DFT results

Crystal  Symmetry  Functional  Remark  Result
Ta3VN4  P-6m2  PBEsol  -  G_H 251.8 GPa; Hill-averaged Young's modulus 610.8 GPa; c11 655.6 GPa; c12 205.3 GPa; c13 154.4 GPa; c33 861.8 GPa
Sc₂I₃  No. 12  PET-OMat-S+D3(BJ) (machine-learned potential)  -  G_H 12.39 GPa; Hill-averaged Young's modulus 30.41 GPa; Hill-averaged Poisson ratio 0.227
MnFe3PtPd  Pmm2  PET-OMat-S (machine-learned potential)  doubtful: the cell is unstable against strain in DFT  G_H 90.41 GPa; Hill-averaged Young's modulus 242.4 GPa; Hill-averaged Poisson ratio 0.341; aggregate compressional wave velocity V_P 5.730 km/s; shear sound speed (polycrystalline) 2.816 km/s; elastic Debye temperature θ_D 403.3 K
TiZrGe₂Te₂  No. 99  PBEsol  -  G_H 66.84 GPa; Hill-averaged Young's modulus 163.9 GPa; c11 166.7 GPa; c12 71.28 GPa; c13 67.26 GPa; c33 154.4 GPa